Simulation summary

r2SCAN gives Ta at the Σ11 (113)[1-10] STGB in fcc Cu (substituted for Cu, areal solute concentration 4.72 atoms/nm²) a d_min(Ta-Cu) of 2.54 Å, a Bader charge of the Ta solute of 1.18 e and a segregation-induced normal expansion of the grain boundary, relative to the undecorated boundary of 0.23 Å.